DFT results

Within HSE06 hybrid DFT, CaBaSbF (P4/nmm) is found to have a wavenumber of the lowest-lying optical phonon at the Brillouin zone centre (negative if imaginary) of 40.64 cm⁻¹.

Within r2SCAN meta-GGA, Ba2CrO4 (I4/mmm) (on the lattice of Ba2MoO4) is found to have a wavenumber of the lowest-lying optical phonon at the Brillouin zone centre (negative if imaginary) of -50.30 cm⁻¹.

GeTi3C3Sn (Amm2) was studied in DFT (PBEsol), where its wavenumber of the lowest-lying optical phonon at the Brillouin zone centre (negative if imaginary) equals 49.76 cm⁻¹.

Within r2SCAN meta-GGA, SnPd2Li (Fm-3m) is found to have a wavenumber of the lowest-lying optical phonon at the Brillouin zone centre (negative if imaginary) of 113.8 cm⁻¹.

AgScLa2 (P4mm) was studied in PET-OMat-S (machine-learned potential), where its wavenumber of the lowest-lying optical phonon at the Brillouin zone centre (negative if imaginary) equals 65.03 cm⁻¹.

Within PET-OMat-S (machine-learned potential), PbCdSn2Se4 (C2/m) (-1.5% biaxial strain in the (010) plane) is found to have a wavenumber of the lowest-lying optical phonon at the Brillouin zone centre (negative if imaginary) of 22.18 cm⁻¹.

KLaSe2 (P63/mmc) was studied in DFT-LDA, where its wavenumber of the lowest-lying optical phonon at the Brillouin zone centre (negative if imaginary) equals 34.61 cm⁻¹.

Within DFT-LDA, Al2Pd (Fm-3m) ([110]–[001] shear strain: +6.75%) is found to have a wavenumber of the lowest-lying optical phonon at the Brillouin zone centre (negative if imaginary) of 234.6 cm⁻¹.